Simulation summary

compound & case & theory & remark & Rh-C distance in the transition state (breaking bond) [Å] & magnitude of the transition state's imaginary frequency (rigid slab) [cm-1] & net Bader charge on the adsorbate in the transition state [e] & zero-point correction to the forward barrier [eV] \\
\hline
the reaction RhCp(CO)2* → Rh(CO)2* + (Cp)* on Rh(211) precovered with 1.7 (Cp) per nm² & 1.78 nm² cell & rev-vdW-DF2 & the layer rearranges into a higher form than its reference, and a lower one may exist; the search may have missed a lower arrangement of the layer & 3.25 & 78 & -0.62 & -0.01 \\